DFT results

- Ge3 I4 Si1 Te4 (P1, #1): HSE06+D3(BJ) (remark: doubtful: it includes the strain energy of another functional's geometry) alloy formation enthalpy from the C2/m parent compounds SiTeI and GeTeI 0.980 meV per atom